Calculated properties

* monoclinic HfO2 (P21/c), As on the O site, on the O site with 3 Hf neighbours at a mean 2.08 Å, net spin 0 μB at charge +5 and 1 μB at charge +4, in a metastable form at charge +4: HSE06 + one-dimensional multiphonon theory (remark: it has rearranged away from the named sites; one charge is never the lowest (negative U); other routes probably dominate; depends on where the coupling is taken; such values missed their lab check badly, and real capture can be far faster) direct multiphonon capture cross-section at 300 K (electron capture at charge +5) 6.9e-23 cm², direct multiphonon capture cross-section at 150 K (electron capture at charge +5) 4.2e-23 cm², direct multiphonon capture cross-section at 450 K (electron capture at charge +5) 3e-22 cm², direct multiphonon capture coefficient at 300 K (electron capture at charge +5) 6.5e-16 cm³/s, activation energy of the capture cross-section near 300 K (electron capture at charge +5) 0.06 eV
* monoclinic Ga2O3, C interstitial, net spin 0 μB at charge 0 and 1 μB at charge -1, in a metastable form at charge 0: HSE06 + one-dimensional multiphonon theory (remark: a lower electronic state was found; one vibration describes it poorly; the host also self-traps holes; other routes probably dominate; such values missed their lab check badly, and real capture can be far faster) direct multiphonon capture cross-section at 300 K (hole capture at charge -1) 4.3e-23 cm², direct multiphonon capture cross-section at 150 K (hole capture at charge -1) 2.5e-23 cm², direct multiphonon capture cross-section at 450 K (hole capture at charge -1) 2.1e-22 cm², direct multiphonon capture coefficient at 300 K (hole capture at charge -1) 2.6e-16 cm³/s, activation energy of the capture cross-section near 300 K (hole capture at charge -1) 0.07 eV
* β-Si3N4, Ti interstitial, net spin 3 μB at charge +1 and 2 μB at charge 0: r²SCAN + one-dimensional multiphonon theory with HSE06 coupling (remark: one charge is never the lowest (negative U); the carrier changes its orbital on the way; from an extrapolated curve; other routes probably dominate; such values missed their lab check badly, and real capture can be far faster) direct multiphonon capture cross-section at 300 K (electron capture at charge +1) 6.5e-18 cm²
* 4H-SiC, carbon–silicon divacancy, on the hexagonal site of C and the quasi-cubic site of Si, net spin 0 μB at charge -2 and 1 μB at charge -3: HISS + one-dimensional multiphonon theory with HSE06 coupling (remark: such values missed their lab check badly, and real capture can be far faster) direct multiphonon capture cross-section at 300 K (electron capture at charge -2) 1.8e-18 cm²
* wurtzite GaN (P63mc), Si on N's site, net spin 1 μB at charge 0 and 0 μB at charge -1: HSE06 + one-dimensional multiphonon theory (remark: from an extrapolated curve; other routes probably dominate; such values missed their lab check badly, and real capture can be far faster) direct multiphonon capture cross-section at 300 K (hole capture at charge -1) 8.4e-20 cm², direct multiphonon capture cross-section at 150 K (hole capture at charge -1) 3.7e-20 cm², direct multiphonon capture cross-section at 450 K (hole capture at charge -1) 3.4e-19 cm², direct multiphonon capture coefficient at 300 K (hole capture at charge -1) 8.5e-13 cm³/s, activation energy of the capture cross-section near 300 K (hole capture at charge -1) 0.07 eV
* InGaZnO4 (P2/m), indium–oxygen divacancy, with its cations ordered, on the In site with 6 O neighbours at a mean 2.19 Å and the O site with 3 In + 1 Zn neighbours at a mean 2.12 Å, net spin 1 μB at charge 0 and 0 μB at charge -1: HSE06 + one-dimensional multiphonon theory (remark: such values missed their lab check badly, and real capture can be far faster) direct multiphonon capture cross-section at 300 K (electron capture at charge 0) 3.5e-17 cm², direct multiphonon capture cross-section at 150 K (electron capture at charge 0) 1.5e-17 cm², direct multiphonon capture cross-section at 450 K (electron capture at charge 0) 5.9e-17 cm², direct multiphonon capture coefficient at 300 K (electron capture at charge 0) 8.2e-10 cm³/s, activation energy of the capture cross-section near 300 K (electron capture at charge 0) 0.04 eV
* Si, Cu on a lattice site, net spin 0 μB at charge -1 and 1 μB at charge -2: HSE06 + one-dimensional multiphonon theory (remark: the spin is unsure; such values missed their lab check badly, and real capture can be far faster) direct multiphonon capture cross-section at 300 K (electron capture at charge -1) 3.3e-17 cm², direct multiphonon capture cross-section at 150 K (electron capture at charge -1) 1.1e-17 cm², direct multiphonon capture cross-section at 450 K (electron capture at charge -1) 4.9e-17 cm², direct multiphonon capture coefficient at 300 K (electron capture at charge -1) 6.8e-10 cm³/s, activation energy of the capture cross-section near 300 K (electron capture at charge -1) 0.03 eV